Simulation summary

compound & space group & system & functional & remark & result \\
\hline
lithium niobite & P63/mmc & (11-20) in-plane biaxial strain of -2% & PBEsol & - & directional harmonic mean hole mass ⟨1/mh*⟩⁻¹ 0.607 mₑ; strain energy Es 9.687 meV per atom; half-trace of the in-plane stress tensor (compression negative) -8.011 GPa \\
ordered PbZr0.5Ti0.5O3 & Pmm2 & (001) in-plane biaxial strain of +0.5% & PBEsol & doubtful & directional harmonic mean hole mass ⟨1/mh*⟩⁻¹ 0.523 mₑ \\